crystal  space group  case  functional  remark  low-frequency dielectric constant  experiment
Mg2CdZnSe3S  Cm  -  DFT-r2SCAN  -  8.0  -
wurtz-kesterite Li2ZnGeSe4  -  -  DFT-PBEsol  -  8.6  -
ScIn2N3  P-3m1  -2.25% biaxial strain in the (0001) plane, other dimensions held  DFT-PBEsol  -  32.5  -
BaBO3  P1  at 4.5 GPa  DFT-PBEsol  -  8.7  -
CaMgTe2  R-3m  -  DFT-PBEsol  -  15.9  -
β-GaN  -  +1.5% shear strain between [110] and [001]  DFT-PBEsol  -  10.5  unstrained GaN (zincblende, F-43m): static permittivity 9.4 (300 K)
BiTlF6  R-3  -  DFT-r2SCAN  doubtful: it relaxed to a cell whose proportions differ from the given one's by over 8%  10.8  -
NaMgBN2  I-4m2  -  DFT-r2SCAN  -  5.7  -
Sc5AgSe8  F-43m  -  DFT-PBEsol  doubtful  16.4  -
Sr2CdMoO6  I4/m  -  DFT-PBEsol  -  44.5  -
Sc3GaAlN5  R3m  +3% uniaxial strain along [0001]  DFT-r2SCAN  -  11.7  -
Mg2Sn2Se3Te  Cm  -  DFT-r2SCAN  doubtful  84.2  -
Ag2InScO4  P-3m1  -  DFT-PBEsol  -  11.3  -
Hf2TiO6  C2/m  -  DFT-r2SCAN  -  21.8  -
CdIn2SiO6  R3  -  DFT-PBEsol  -  14.7  -
ZnHfO3  R-3  -  r2SCAN+D3(BJ)-ATM  -  19.2  -
Li2Sn2BrCl5  P1  -  DFT-PBEsol  -  18.7  -
Cs2CdZrO4  I-4  -  r2SCAN+D3(BJ)  -  11.3  -
SrAg2SiS4  I222  on the lattice of BaAg2SiS4  DFT-PBEsol  doubtful  17.0  -
LiLa2CuO2Se2  P-4m2  -  DFT-r2SCAN  -  17.9  -
LiCuGa2SeS3  Cm  -  DFT-PBEsol  doubtful  9.8  -
CaMgSe2  R-3m  -  DFT-PBEsol  -  14.2  -
chalcopyrite-type CuPN2  -  -2.4% biaxial strain in the (110) plane  r2SCAN+D3(BJ)  -  10.0  -
BeZn4S5  I-4m2  +1.2% biaxial strain in the (001) plane  DFT-PBEsol  -  8.9  -
Ba2GaNbO6  Fm-3m  -3% biaxial strain in the (111) plane  DFT-PBEsol  -  25.8  -
CsCuClBr  Cmcm  -  DFT-r2SCAN  -  6.4  -
Mg2CdZnSeS3  Pm  -  DFT-PBEsol  -  8.3  -
Cd2AlNO2  Cmc21  -  DFT-r2SCAN  doubtful  10.0  -
Ba2ScBiO6  R-3  -  DFT-PBEsol  -  29.3  -
Ca4N2HI  R-3m  -  DFT-r2SCAN  -  15.1  -
Li2Ta2SeS3  P3m1  +1.5% uniaxial strain along [1-100], other dimensions held  DFT-r2SCAN  -  14.5  -
InGa2Al2As5  I-4m2  -  DFT-PBEsol  doubtful  14.6  -